tetragonal W₂Mo₅ in I4/mmm, #139, (001) face, slab thickness = 11.0 Å by PET-MAD-S 1.6 (machine-learned potential) => surface energy 3.5 J m-2
trigonal KRhTe₂ in P3̄m1, #164, (101̄0) face, slab thickness = 14.1 Å by DFT-PBEsol => surface energy 0.5 J m-2
monoclinic Mg₄PdBi in C2/c, #15, (001) face, slab thickness = 5.3 Å by DFT-PBEsol => surface energy 0.8 J m-2
TiRuPtAl in P4mm, (110) surface, 11.1 Å film by PET-OMat-S (machine-learned potential) => surface energy 1.5 J m-2
orthorhombic Mg₅Pt₆Al in Immm, #71, (001) face, slab thickness = 12.4 Å by OFR2 (remark: doubtful: it includes the strain energy of another functional's geometry) => surface energy 1.6 J m-2
CsF2 in I4/mmm, (001) surface, 7.1 Å film by r2SCAN+SOC => surface energy 0.3 J m-2
Zr2VCo3 in P63/mmc, (10-10) surface, 13.0 Å film by HSEsol (remark: doubtful: it includes the strain energy of another functional's geometry) => surface energy 2.6 J m-2
beta-PbO2 in P42/mnm, (110) surface, 14.1 Å film by DFT-HSE06 (remark: doubtful: it includes the strain energy of another functional's geometry) => surface energy 0.7 J m-2
orthorhombic CsRb₂MgBr₅ in Immm, #71, (100) face, slab thickness = 7.9 Å by DFT-PBEsol => surface energy 0.2 J m-2
monoclinic Y₆Sb₅Se in C2/m, #12, (010) face, slab thickness = 6.4 Å by HSE03 (remark: doubtful: it includes the strain energy of another functional's geometry) => surface energy 1.2 J m-2
tetragonal La₂ScZn in P4mm, #99, (110) face, slab thickness = 10.0 Å by DFT (LDA) (remark: doubtful: it includes the strain energy of another functional's geometry) => surface energy 1.0 J m-2
KInH in R-3m, (11-20) surface, 10.2 Å film by PET-MAD-S 1.6 (machine-learned potential) => surface energy 0.4 J m-2
tetragonal Zr₃Fe in P4/mmm, #123, (110) face, slab thickness = 9.0 Å by EAM (force field) => surface energy 1.8 J m-2
rhombohedral Sc₄IrNi₂ in R3̄m, #166, (0001) face, slab thickness = 21.5 Å by DFT-r2SCAN => surface energy 1.0 J m-2
trigonal Y₃AsS₂ in P3̄m1, #164, (101̄0) face, slab thickness = 3.4 Å by r2SCAN+rVV10 => surface energy 1.4 J m-2
NbMo2 in I4/mmm, (001) surface, 9.5 Å film by PET-OMat-S (machine-learned potential) => surface energy 3.5 J m-2
monoclinic AuCuSeS₃ in P2₁/m, #11, (001) face, slab thickness = 15.3 Å by r2SCAN+rVV10 => surface energy 0.4 J m-2
orthorhombic HfAu₅ in Cmmm, #65, (100) face, slab thickness = 13.0 Å by DFT-r2SCAN => surface energy 1.1 J m-2
Zr3NO in R-3, (0001) surface, 10.4 Å film by DFT-HSE06 (remark: doubtful: it includes the strain energy of another functional's geometry) => surface energy 1.8 J m-2
HfZr2NbN4 in R-3m, (11-20) surface, 4.8 Å film by optB88-vdW (remark: doubtful: it includes the strain energy of another functional's geometry) => surface energy 2.9 J m-2
hexagonal Mg₃Sc₃Pd₂Au in P6̄2m, #189, (101̄0) face, slab thickness = 18.7 Å by DFT-r2SCAN => surface energy 1.2 J m-2
LaCoGe3 in I4mm, (100) surface, 6.5 Å film by DFT-HSE06 (remark: doubtful: it includes the strain energy of another functional's geometry) => surface energy 1.1 J m-2
Ag3Te in Pm-3m, (311) surface, 7.7 Å film by PET-MAD-S 1.6 (machine-learned potential) => surface energy 0.3 J m-2
orthorhombic ordered InAs₀.₅Sb₀.₅ in Pmc2₁, #26, (110) face, slab thickness = 11.6 Å by DFT-PBEsol => surface energy 0.4 J m-2